First-principles data

compound  case  method  remark  average total (electronic + ionic) dielectric constant  static dielectric tensor component ε$_{aa}$  b-axis static dielectric constant  total (ionic + electronic) dielectric constant in the c direction
rock-salt SrO with 2 Ba for Sr in 16 formula units  one quasi-random cell, stress-free, space group Fmmm, pseudocubic axes a ≤ b ≤ c, single domain at 0 K and fixed strain  DFT-PBEsol  the same calculation in r2SCAN+rVV10 missed its lab check  24.0  23.8  23.8  24.3